Calculated properties

anatase TiO₂:Mg,Ta (1 Mg and 2 Ta at Ti sites, 16-formula-unit cell) (lowest arrangement found, stress-free, space group P-4m2, the ideal anatase cell's axes a ≤ b, single domain at 0 K and fixed strain) was studied in DFT-PBEsol (remark: the same calculation in r2SCAN+rVV10 missed its lab check), where its permittivity between fields of ±1 MV/cm (along b) equals 61.7, its polarization induced by 1 MV/cm (along b) equals 5.38 μC/cm² and its energy density stored at 1 MV/cm (along b) equals 2.65 J/cm³.
Within transition-state theory on optB88-vdW//r2SCAN+rVV10, the reaction Ta(NMe2)5 → Ta(NMe2)4* + NMe2* (Ta(NMe2)5 = pentakis(dimethylamido)tantalum) on bare TiN(100) surface (1.16 nm² cell, gas at 10 Pa) (remark: r2SCAN+rVV10 missed its lab check on sticking probabilities; crowded by its periodic images; the product can fall back, so it assumes a further step that takes 1 s) is found to have a log10 of the net rate per site in s⁻¹, ignoring competing reactions (150 °C) of -0.3, a log10 of the net rate per site in s⁻¹, ignoring competing reactions (250 °C) of -3.3, a log10 of the net rate per site in s⁻¹, ignoring competing reactions (350 °C) of -5.7 and a log10 of the net rate per site in s⁻¹, ignoring competing reactions (450 °C) of -7.4.